{"compound": "Be atom occupying an Ti site in amorphous Ru50Ti50", "system": "sample mean, one value per site", "method": "RPBE on r2SCAN geometries", "remark": "the same calculation in r2SCAN missed its lab check; a learned potential made the glass; only 1 site gave a value; sites were chosen for an easy hop of the host's atom", "relative activation energy for vacancy hopping vs Ti (barrier difference less binding) [eV]": -0.29}
{"compound": "Al on Ti's site in amorphous TiSi", "system": "mean over sites", "method": "PBEsol on r2SCAN geometries", "remark": "not checked against measurements; a learned potential made the glass; only 2 sites gave a value; sites were chosen for an easy hop of the host's atom", "relative activation energy for vacancy hopping vs Ti (barrier difference less binding) [eV]": -0.51}